[r²SCAN+rVV10] tetragonal (P42/nmc) ZrO₂ co-doped with 3.12 at.% Sr and 6.25 at.% Nb (cation basis), zero stress, one Zr₂₉Nb₂SrO₆₄ special quasirandom structure (SQS): average Bader charge of Nb = 2.84 e, average Bader charge of Zr = 2.70 e, average Bader charge of Sr = 1.59 e, average Bader charge of O = -1.34 e